| Formula | Case | Theory | Remark | Shortest adsorbate-to-substrate Cl–Si bond distance [Å] |
|---|---|---|---|---|
| Cl* on O-precovered (12.3 nm⁻²) Ru/Si-terminated CsCl-type RuSi(110) | supercell area of 0.97 nm² | rev-vdW-DF2 | the surface itself rearranges; the layer rearranges into a higher form than its reference, and a lower one may exist; an adsorbed state may be short-lived; the layer has a lower arrangement that the search missed; the search may have missed a lower arrangement of the layer; may include a further rebuilding of the surface | 2.06 |